First-principles data

interstitial O at the Σ27 35.4° asymmetric GB (1 4̄ 1)/(1̄1 4̄ 5) in fcc Ir, site no. 3 of 123 in order of increasing energy from a machine-learning potential, 1.06 solutes per nm² / r2SCAN (remark: the solute changed the boundary's structure) / shortest oxygen-iridium distance 2.01 Å / Bader charge on the oxygen solute -0.92 e / atomic volume of the O solute (Voronoi) 13.4 Å3